Simulation summary

rev-vdW-DF2 gives CH4N2O (space group P4/nmm) a cell volume per atom of 8.9 Å^3/atom.
DFT-r2SCAN gives CuZrP2 (space group P4/nmm) (at 1.5 GPa) a density of states N(E) averaged over approximately EF ± 0.2 eV of 0.309 states/eV per atom.
PET-OMat-S (machine-learned potential) gives Ir4Ni5Pt (space group Amm2, No. 38) a formation enthalpy of 0.03 eV/atom.
DFT (LDA) predicts that ordered Pd4Te0.5Se0.5 (space group C2, No. 5) has a density of states N(E) averaged over approximately EF ± 0.2 eV of 0.713 states/eV per atom.